First-principles data

trigonally bonded (sp²) a-BN, reaction B-N + HCl → B-Cl + H-N of one molecule with one B-N bond, single typical site: bond length 1.44 Å, B under attack with 3 N neighbors, departing N with 3 B neighbors and angles to the bond of 110° and 119°
functional: r2SCAN+rVV10
remark: this method missed its lab check on reaction energies; the glass is a bond-switching model
free energy change of the reaction at 25 °C with every gaseous species at 1 bar: 1.76 eV
free energy change of the reaction at 400 °C with every gaseous species at 1 bar: 2.38 eV
free energy change of the reaction at 900 °C with every gaseous species at 1 bar: 3.17 eV

Zn₂SiO₄ in the amorphous state, reaction Si-O + H2 → Si-H + H-O of one molecule with one Si-O bond, one representative bond, r = 1.68 Å, attacked atom Si (neighbors O ×4), leaving atom O (neighbors Si ×1, Zn ×3, angles to the bond 87°/108°/108°)
functional: r2SCAN+rVV10
remark: this method missed its lab check on reaction energies; a learned potential made the glass; other bonds change too; the search is unsure in glasses with a metal; reducing the cations instead may be far more favourable
free energy change of the reaction at 25 °C with every gaseous species at 1 bar: 1.77 eV
free energy change of the reaction at 400 °C with every gaseous species at 1 bar: 2.25 eV
free energy change of the reaction at 900 °C with every gaseous species at 1 bar: 2.91 eV